DFT results

According to DFT (PBE), tetragonal double perovskite Sr2IrCoO6 has a formation energy from the elements of -1.7 eV per atom.

According to MACE-MPA-0 (machine-learned potential), Ba2H3NS6 (P-62m) has a formation energy from the elements of -0.6 eV per atom.

At the DFT-LDA level, Mg4AuBi2Sb3 (Pm) (remark: doubtful: it includes the strain energy of another functional's geometry) shows a formation energy from the elements of 0.0 eV per atom.

According to DFT (PBE), Ti3Al4 (C2/m) (remark: doubtful: it includes the strain energy of another functional's geometry) has a formation energy from the elements of -0.3 eV per atom.

At the DFT (PBE) level, H2Sb2HfO6 (P-3m1) (remark: doubtful: it includes the strain energy of another functional's geometry) shows a formation energy from the elements of -1.2 eV per atom.

According to DFT (PBEsol), 10H-zinc sulfide (P63mc) (initialized in form 1 of P63mc) has a formation energy from the elements of -0.8 eV per atom. When ZnS (zincblende, F-43m) is measured, the formation enthalpy is -206 kJ/mol (298.15 K).

At the PBE+U level, Cr4Bi2O9F2 (C2/m) shows a formation energy from the elements of -2.1 eV per atom.

According to DFT (PBE), CaHfCu7Hg3 (Pm) (remark: doubtful: it includes the strain energy of another functional's geometry) has a formation energy from the elements of 0.0 eV per atom.

At the PBE+D3(BJ) level, Cs6AuCuO2 (P-6m2) (remark: doubtful: it includes the strain energy of another functional's geometry) shows a formation energy from the elements of -0.6 eV per atom.

According to r²SCAN+D3(BJ), ordered In0.25Ga0.75S (P3m1) (remark: doubtful: it includes the strain energy of another functional's geometry) has a formation energy from the elements of -0.8 eV per atom.

At the DFT-LDA level, Zr3Ta3C4Ge2 (P3m1) shows a formation energy from the elements of 0.0 eV per atom.

According to DFT (r2SCAN), CdHgZnTe3 (Cm) has a formation energy from the elements of -0.4 eV per atom.

According to DFT (PBEsol), SnGeSi4 (Imm2) has a formation energy from the elements of 0.1 eV per atom.

At the MACE-MPA-0+D3(BJ) (machine-learned potential) level, Y2PbTiO6 (R32) shows a formation energy from the elements of -2.9 eV per atom.

According to DFT-LDA, GeS (germanium monosulfide) (P63mc) has a formation energy from the elements of -0.2 eV per atom. In the lab, GeS (orthorhombic, Pnma) shows a formation enthalpy of -69 kJ/mol, or -0.358 eV/atom.

At the DFT (PBEsol) level, Ti2Mo2C3 (R3m) shows a formation energy from the elements of -0.4 eV per atom.

At the r²SCAN+SOC level, Pb2Pd3As (R-3m) (remark: doubtful: it includes the strain energy of another functional's geometry) shows a formation energy from the elements of -0.2 eV per atom.

According to DFT (PBE), In2AlP2Sb (I-4m2) has a formation energy from the elements of -0.2 eV per atom.

According to PET-MAD-S 1.6 (machine-learned potential), TiTaNb5Ru7 (Amm2) has a formation energy from the elements of -0.4 eV per atom.

According to DFT (PBEsol), ZnNiC2O6 (R-3) (remark: doubtful: it includes the strain energy of another functional's geometry) has a formation energy from the elements of -1.3 eV per atom.

According to DFT (PBEsol), SrFePt (Imma) has a formation energy from the elements of -0.2 eV per atom.

According to r²SCAN+D3(BJ), WPtS2Te2 (P-6m2) has a formation energy from the elements of 0.0 eV per atom.

At the DFT (r2SCAN) level, HfSn3Te8 (R-3m) (remark: doubtful: it includes the strain energy of another functional's geometry) shows a formation energy from the elements of -0.3 eV per atom.

According to DFT (PBEsol), BaSrZrRuO6 (Pmmm) has a formation energy from the elements of -2.6 eV per atom.